When SrLa2SnO6 (R3) is calculated with r2SCAN+rVV10, the effective mass of electrons is 0.55 mₑ.
We ran SevenNet-l3i5 (machine-learned potential) on SrRuIrS6 (P312) and found that its stiffness matrix element C44 is 23.30 GPa, its Hill-averaged Poisson ratio is 0.388, its longitudinal sound velocity v_l (polycrystalline) is 4.835 km/s, its v_t (polycrystal) is 2.067 km/s and its Debye temperature derived from elastic moduli is 257.3 K.
When V3CrRu4 (Im-3m) is calculated with r2SCAN (remark: doubtful: the cell and its end members may not have kept one structure), the energy relative to the composition-weighted average of VRu and CrRu in their Pm-3m forms is -66.45 meV atom⁻¹.
We ran PBEsol on calcium pyrotantalate (C2/m) and found that its static ε_r is 10. In the lab, Ca2Ta2O7 (monoclinic weberite polytype) shows a static permittivity of 22.6 (ceramic, microwave frequency, corrected for porosity).
When ZrVSe2Te2 (P2/m) is calculated with rVV10, the electronic density of states near the Fermi level (within about 0.2 eV) is 0.485 states/eV per atom, the spin polarization near E_F is 65.55 %, the isotropic shear modulus μ (Hill approximation) is 19.47 GPa, the Young's modulus E in the Hill approximation is 49.34 GPa, the largest local spin magnetic moment μ_spin is 1.414 Bohr magnetons and the Hill-averaged Poisson ratio is 0.267.
When CsScO2 (P4/nmm) is calculated with PBEsol, the Debye temperature derived from elastic moduli is 289.5 K.
When SrNiAlGe2 (I4mm) is calculated with HSE06, the electronic density of states near the Fermi level (within about 0.2 eV) is 0.270 states/eV per atom.
When Mg3TeS2 (Cmc21) is calculated with PBEsol, the v_t (polycrystal) is 2.289 km/s and the Debye temperature derived from elastic moduli is 260.4 K.
We ran N12 on WPt3 (Pm-3m) (remark: without LO-TO splitting) and found that its top zone-centre optical mode is 157 cm^-1.
When La4Se3SF4 (Fmm2) is calculated with r2SCAN+D3(BJ), the effective mass of electrons is 0.41 mₑ.
When EuLa2Ga3 (P4/mmm) is calculated with PBEsol, the net spin moment is 1.1 μB per atom.
We ran PET-OMat-S (machine-learned potential) on La2Al2SeS3 (Pm) (remark: doubtful: the cell and its end members may not have kept one structure) and found that its energy relative to the composition-weighted average of LaAlSe2 and LaAlS2 in their Pmn21 forms is 7.279 meV atom⁻¹.